Computed values

- orthorhombic MnTeO3 (manganese(II) tellurite) (space group #62): DFT-HSE06 calculated band gap Eg 3.99 eV
- monoclinic K2CoCl4 (dipotassium tetrachlorocobaltate) (space group #11): DFT-HSE06 calculated band gap Eg 4.71 eV
- triclinic C8H10Cl3PTi (space group #2): r²SCAN+rVV10 calculated band gap Eg 2.27 eV
- trigonal TlCaMnBr6 (thallium calcium manganese bromide) (space group #147): DFT-HSE06 calculated band gap Eg 1.00 eV
- triclinic RbLi2MoBr8 (rubidium lithium molybdenum bromide) (space group #2): DFT-HSE06 calculated band gap Eg 0.28 eV
- tetragonal SrPdF4 (strontium palladium fluoride) (space group #140): GW (G₀W₀@r²SCAN) calculated band gap Eg 5.20 eV
- Tl2CdNiF6 (space group Fm-3m): DFT-HSE06 calculated band gap Eg 4.67 eV
- hexagonal BaMg2In3 intermetallic (space group #194): DFT-r2SCAN calculated band gap Eg 0.00 eV
- trigonal BaSrAg2Bi2 intermetallic (space group #164): DFT-HSE06 calculated band gap Eg 0.00 eV
- monoclinic Cu2ZrS3 (copper zirconium sulfide) (space group #11): DFT-HSE06 calculated band gap Eg 1.35 eV
- tetragonal K2GaAlTe4 (potassium gallium aluminum telluride) (space group #82): DFT-HSE06 calculated band gap Eg 2.39 eV
- orthorhombic Sc4MgAg3 intermetallic (space group #47): DFT-r2SCAN calculated band gap Eg 0.00 eV
- CH3NH3SnI3 (space group Pm): DFT-HSE06 calculated band gap Eg 0.79 eV
- monoclinic Cl1 Ge1 La1 O3 (space group #12): DFT-HSE06 calculated band gap Eg 5.78 eV
- orthorhombic Li4Sr2PbSn intermetallic (space group #25): DFT-HSE06 calculated band gap Eg 0.00 eV
- monoclinic Cl1 F1 O1 Sr2 (space group #12): DFT-HSE06 calculated band gap Eg 4.53 eV
- cubic Fr2NaMoI6 (francium sodium molybdenum iodide) (space group #225): DFT-HSE06 calculated band gap Eg 2.56 eV
- cubic TmBi (thulium monobismuthide) (space group #225): DFT-HSE06 (remark: 4f levels left out) calculated band gap Eg 0.00 eV
- monoclinic Li2 Mn1 Sb1 Se4 (space group #10): DFT-HSE06 calculated band gap Eg 0.00 eV
- rhombohedral MgGaGe (magnesium gallium germanide) (space group #166): DFT-HSE06 calculated band gap Eg 0.00 eV
- hexagonal La3ZrP5 (lanthanum zirconium phosphide) (space group #193): DFT-r2SCAN calculated band gap Eg 0.00 eV
- cubic Ba4TiBi4 intermetallic (space group #218): r²SCAN+rVV10 calculated band gap Eg 1.09 eV
- trigonal Ba3Al2ZrO8 (barium aluminum zirconium oxide) (space group #164): DFT-HSE06 calculated band gap Eg 5.20 eV
- tetragonal Sr2AlO4 (strontium aluminum oxide) (space group #139): DFT-HSE06 calculated band gap Eg 0.00 eV